* MgCd$_{2}$(PO$_{4}$)$_{2}$ (space group P-1, #2): r2SCAN shifted to the HSE06 gap long-wavelength refractive index 1.68, high-frequency relative permittivity 2.83, index of refraction n for 589 nm light 1.70, optical anisotropy Δn in the long-wavelength limit 0.024, birefringence at a wavelength of 589 nm 0.024, Abbe coefficient 60
* RbKGeSe$_{3}$ (space group P-1, #2): r2SCAN+rVV10 shifted to the HSE06 gap long-wavelength refractive index 2.10, high-frequency relative permittivity 4.41, index of refraction n for 589 nm light 2.22, optical anisotropy Δn in the long-wavelength limit 0.112, birefringence at a wavelength of 589 nm 0.120, threshold energy for direct absorption of 1 per micrometer 2.80 eV
* Zn2CrTa2O8 (space group C2/c): r2SCAN+U shifted to the HSE06 gap long-wavelength refractive index 2.15, high-frequency relative permittivity 4.64, index of refraction n for 589 nm light 2.29, optical anisotropy Δn in the long-wavelength limit 0.039, birefringence at a wavelength of 589 nm 0.114, threshold energy for direct absorption of 1 per micrometer 2.32 eV
* K$_{2}$HgSnSe$_{4}$ (space group I-42m, #121): r2SCAN+rVV10 shifted to the HSE06 gap long-wavelength refractive index 2.49, high-frequency relative permittivity 6.22, index of refraction n for 589 nm light 2.76, optical anisotropy Δn in the long-wavelength limit 0.291, birefringence at a wavelength of 589 nm 0.349, threshold energy for direct absorption of 1 per micrometer 2.51 eV
* Ba$_{2}$(O$_{2}$)F$_{6}$ (space group P-1, #2): r2SCAN shifted to the HSE06 gap long-wavelength refractive index 1.82, high-frequency relative permittivity 3.31, index of refraction n for 589 nm light 2.37, optical anisotropy Δn in the long-wavelength limit 0.780, birefringence at a wavelength of 589 nm 1.910, threshold energy for direct absorption of 1 per micrometer 2.31 eV
* CaGa$_{2}$Br$_{4}$ (space group C2/m, #12): r2SCAN+rVV10 shifted to the HSE06 gap long-wavelength refractive index 2.21, high-frequency relative permittivity 4.88, index of refraction n for 589 nm light 2.36, optical anisotropy Δn in the long-wavelength limit 0.208, birefringence at a wavelength of 589 nm 0.338, Abbe coefficient 9.3
* Cr(Se$_{2}$O$_{5}$)(SeO$_{4}$) (space group Cc, #9): r2SCAN shifted to the HSE06 gap long-wavelength refractive index 2.03, high-frequency relative permittivity 4.12, index of refraction n for 589 nm light 2.16, optical anisotropy Δn in the long-wavelength limit 0.192, birefringence at a wavelength of 589 nm 0.344, threshold energy for direct absorption of 1 per micrometer 1.90 eV
* Pb2HgO2IBr (space group Cm): r2SCAN+rVV10 shifted to the HSE06 gap long-wavelength refractive index 2.40, high-frequency relative permittivity 5.74, index of refraction n for 589 nm light 2.53, optical anisotropy Δn in the long-wavelength limit 0.156, birefringence at a wavelength of 589 nm 0.191, Abbe coefficient 13